Calculated properties

hexagonal Ru (P63/mmc, hexagonal), substitutional Ga solute on the Ru site at a coherent (10-12) twin boundary by r²SCAN (remark: not checked against measurements; the reference site may not be converged) → E_seg at the tighter in-plane site of the fault, negative for binding -0.568 eV
SiMe3(NMe2) adsorbed on amorphous SiO2 with 4.1 OH per nm², coverage 0.69 per nm², intact by RPA@PBEsol//r²SCAN+rVV10 (remark: not checked against measurements; one small patch, and a learned potential made the glass; the surface is metastable, as it has a lower form) → adsorption energy (negative if bound) -0.85 eV
amorphous InGaZnO4 surface at a coverage of 6.9 OH per nm², surface O atom (bonded to Ga, and to Ta of the adsorbate; 0.3 Å above the adsorbate-free surface's top heavy atom) beside the adsorbed product of the step O-TaCl4* + H2O → O-TaCl3(OH)* + HCl (earlier: TaCl5 binds at O-H and loses Cl as HCl), coverage 0.86 per nm² by r²SCAN ΔSCF on r²SCAN+rVV10 geometries (remark: its lab check passed, but had no case like this; one small patch, and a learned potential made the glass; the surface is metastable, as it has a lower form; the product may have lower forms) → O 1s core ionization energy (relative to the vacuum level of the surface with no adsorbate, calibrated using one experimental peak) 536.23 eV, binding energy offset of the oxygen 1s photoemission peak from the substrate's own peak 1.68 eV, initial-state term of ΔE_B(O 1s) relative to the substrate line 1.25 eV, screening component of the substrate-referenced oxygen 1s binding-energy shift 0.43 eV
CH2F2 adsorbed on fluorinated monoclinic HfO2(-111), with 18.3 F per nm², coverage 0.76 per nm², intact by r²SCAN+rVV10 (remark: the surface is metastable, as it has a lower form) → distortion energy of the surface on adsorption 0.23 eV, ΔE_def of the adsorbate 0.08 eV, interaction energy of adsorbate and substrate frozen in their adsorbed geometries -0.84 eV, nonlocal dispersion contribution to the adsorption energy -0.22 eV, adsorption-induced change in zero-point energy 0.04 eV, maximum adsorbate vibrational wavenumber (harmonic approximation) 3172 1/cm
c-Si, Sc interstitial defect, charge +1, spin 1, about C3v symmetry by r²SCAN on HSE06 geometries (remark: the ground state is unsure) → total spin population on the Sc atoms 0.51 electrons, total spin population on the Si atoms 1.49 electrons
amorphous In-Ga-Zn oxide (In:Ga:Zn = 2:2:1), 28 In atoms, defect-free, quenched sample 5 by r²SCAN (remark: not checked against measurements; a learned potential made the glass) → initial-state ΔBE(In 1s), avg. of the 16 atoms bonded to 5 O vs. avg. of all In 0.12 eV, initial-state ΔBE(In 1s), avg. of the 12 atoms bonded to 6 O vs. avg. of all In -0.16 eV
reaction Mo((CH3)3CN)2(N(CH3)2)2(g) + 4 O2(g) → Mo(s) + 2 CH3C(CH2)CH3(g) + 4 CO2(g) + 7 H2(g) + 2 N2(g) by optB88-vdW//rev-vdW-DF2 (remark: this method missed its lab check, putting depositions too far uphill) → reaction energy from total electronic energies -12.09 eV, reaction Gibbs energy at 200 °C with all gaseous species at partial pressures of 1 bar -19.82 eV, reaction Gibbs energy at 300 °C with all gaseous species at partial pressures of 1 bar -21.12 eV, reaction Gibbs energy at 400 °C with all gaseous species at partial pressures of 1 bar -22.43 eV
BH3 adsorbed on amorphous Al2O3 with 7.2 OH per nm², coverage 0.90 per nm², intact by RPBE-D3//r²SCAN+rVV10 (remark: not checked against measurements; one small patch, and a learned potential made the glass; the surface is metastable, as it has a lower form; a bond of the surface opens) → adsorption energy per half B2H6 molecule consumed, free B2H6 as reference -0.48 eV